Calculated properties

orthorhombic Ca4SeTe3 (#65)
functional: PBEsol
calculated largest energy gap near the Fermi level: 1.343 eV
calculated occupied-unoccupied gap: 1.343 eV

tetragonal SrLa2S2F4 (#139), Te_S, 1/8 substitution
functional: r2SCAN+D3(BJ)
calculated largest energy gap near the Fermi level: 1.904 eV
calculated occupied-unoccupied gap: 1.904 eV

antimony telluride, isolated sheet
functional: HISS
calculated largest energy gap near the Fermi level: 1.167 eV
calculated occupied-unoccupied gap: 1.167 eV

trigonal GaAl2As3 (#156), Si_As (next to 1 Al and 3 Ga), 1/12 substitution
functional: HSE06
calculated largest energy gap near the Fermi level: 1.607 eV
calculated occupied-unoccupied gap: 0.000 eV

scheelite-type lithium scandium tetrafluoride
functional: SCAN+rVV10
calculated largest energy gap near the Fermi level: 7.056 eV
calculated occupied-unoccupied gap: 7.056 eV

rhombohedral NiCr2TiO6 (#146), Nb_Ti, 1/4 substitution
functional: HSE06
calculated largest energy gap near the Fermi level: 3.032 eV
calculated occupied-unoccupied gap: 0.599 eV
total spin magnetic moment of the cell: 17 μB
largest local magnetic moment (spin contribution): 2.930 μB

MgSe (R3m)
functional: PBEsol+D3
calculated largest energy gap near the Fermi level: 2.516 eV
calculated occupied-unoccupied gap: 2.516 eV
measured: MgSe (zinc blende, F-43m): band gap = 4.05 eV (300 K)

Ag2SnSe3 (Cm), V substituting for Sn, 1 in 6
functional: r²SCAN
calculated largest energy gap near the Fermi level: 0.439 eV
calculated occupied-unoccupied gap: 0.439 eV
measured: undoped Ag2SnSe3 (phase not stated): band gap = 0.84 eV (77 K, photoelectric gap, photoconductivity)